SnVSe4 (P2/m, #10), two-dimensional structure, 2-layer by r2SCAN+D3(BJ) → cleaving energy 0.36 J/m2
SnGeSeTe (Pm, #6), two-dimensional structure, 2-layer by DFT (LDA) (remark: doubtful) → cleaving energy 0.47 J/m2